DFT results

When FeInIrS$_5$ [C2/m, no. 12] is calculated with r²SCAN+rVV10, the enthalpy of formation is -0.5 eV/atom. We ran DFT-r2SCAN on MnIrAl [P4/mmm, no. 123] and found that its enthalpy of formation is -0.7 eV/atom. We ran DFT-r2SCAN on Y$_2$Mn$_2$CoGa [C2/m, no. 12] and found that its enthalpy of formation is -0.2 eV/atom. When KNiC$_{13}$NF$_4$ [P1, no. 1] is calculated with r²SCAN+rVV10, the enthalpy of formation is -0.6 eV/atom.